DFT results

Ir [Fm-3m, No. 225], point defect I(i), at 1 bar I2, assuming no compound formation
functional: PBEsol on rescaled r²SCAN geometries
remark: not checked against measurements; the small cell strains the interstitial, raising its energy
log₁₀ ceq (dissolved I atoms per host atom, T = 100 °C): -176.7
log₁₀ ceq (dissolved I atoms per host atom, T = 400 °C): -100.4
log₁₀ ceq (dissolved I atoms per host atom, T = 800 °C): -65.1

wolfram [Im-3m, no. 229], I trapped at a vacancy, equilibrium vacancies, 1 bar I2, compound formation excluded
functional: PBEsol on rescaled r²SCAN geometries
remark: not checked against measurements
log₁₀ ceq (dissolved I atoms per host atom, T = 100 °C): -63.3
log₁₀ ceq (dissolved I atoms per host atom, T = 400 °C): -37.3
log₁₀ ceq (dissolved I atoms per host atom, T = 800 °C): -25.1